Calculated properties

We ran HSE on interstitial H near the interface of amorphous La2O3 on amorphous SiO2 (2.4 Å into the amorphous SiO2 from interface 1, bonded to 1 O at charge +1, bonded to 1 Si at charge -1) (remark: one site in one model; this method missed its lab check) and found that its isotropic H-1 hyperfine coupling of the atom with the most spin (charge state 0) is 1439.9 MHz.
When H interstitial defect in the vicinity of the orthorhombic Hf₀.₅Zr₀.₅O₂(100)/a-Al₂O₃ interface (z = 5.4 Å into a-Al₂O₃ (z = 0 at interface 2), nearest bonded atoms 1 O at q = +1 and 2 Al at q = -1) is calculated with HSE (remark: one site in one model; this method missed its lab check), the isotropic H-1 hyperfine coupling of the atom with the most spin (charge state 0) is 1287.9 MHz.
We ran HSE on interstitial H near the interface of nitrided SiO2 on Si0.75Ge0.25(110) strained to Si (5.1 Å into the amorphous SiO2 from interface 2, bonded to 1 O at charge +1, bonded to 1 Si at charge -1) (remark: one site in one model; this method missed its lab check) and found that its isotropic H-1 hyperfine coupling of the atom with the most spin (charge state 0) is 1455.8 MHz.
When H interstitial defect in the vicinity of the orthorhombic HfO₂(100)/a-Al₂O₃ interface (z = 3.5 Å into a-Al₂O₃ (z = 0 at interface 1), nearest bonded atoms 1 O at q = +1 and 2 Al at q = -1) is calculated with HSE (remark: one site in one model; this method missed its lab check), the isotropic H-1 hyperfine coupling of the atom with the most spin (charge state 0) is 1062.7 MHz.